Q: What does r²SCAN with HSE06 band edges give for a Sn self-interstitial in barium tin oxide (Ba3Sn2O7) (space group I4/mmm, No. 139) (in the growth limit that most favours this defect) (remark: further charges may be stable)?
A: The defect formation enthalpy with the Fermi energy at midgap is 2.71 eV.

Task: estimate the r²SCAN with HSE06 band edges result for Hf substituting for Ta in monoclinic RbTaO3 (space group C2/m, No. 12) (Wyck. 4h, x/a = 0, y/b = 0.19, z/c = 0.5, allowed chemical potentials that minimize the defect's E_f).
Answer: defect formation enthalpy with the Fermi energy at midgap 0.07 eV

Task: estimate the r²SCAN with HSE06 band edges result for Sb on Sn's site in rutile SnO2 (space group P42/mnm) (in the growth that favours it most) (remark: further charges may be stable).
Answer: defect formation enthalpy with the Fermi energy at midgap -1.37 eV

Task: estimate the r²SCAN with HSE06 band edges result for Mn substituting for Al in CaAl2SiO6 (space group Cc, No. 9) (4a site (0.3, 0.4, 0.97), most favorable growth conditions for the defect) (remark: further charges may be stable).
Answer: defect formation enthalpy with the Fermi energy at midgap 1.31 eV

Task: estimate the r²SCAN with HSE06 band edges result for interstitial Bi in BiVO4 (space group Pbcn) (in the growth that favours it most).
Answer: defect formation enthalpy with the Fermi energy at midgap 0.65 eV

Task: estimate the r²SCAN with HSE06 band edges result for Ni substituting for Te in BaGeTeO6 (space group P-6c2, No. 188) (in the growth limit that most favours this defect) (remark: further charges may be stable).
Answer: defect formation enthalpy with the Fermi energy at midgap 3.68 eV

Q: What does r²SCAN with HSE06 band edges give for N substituting for O in La2Si2O7 (space group P1, No. 1) (1a site (0.56, 0.63, 0.11), most favorable growth conditions for the defect)?
A: The defect formation enthalpy with the Fermi energy at midgap is 1.14 eV.

Q: What does r²SCAN with HSE06 band edges give for Fe substituting for Mg in clinopyroxene MgGeO3 (space group C2/c, No. 15) (4e (0, 0.09, 0.25), under optimal growth conditions for forming this defect)?
A: The defect formation enthalpy with the Fermi energy at midgap is -0.29 eV.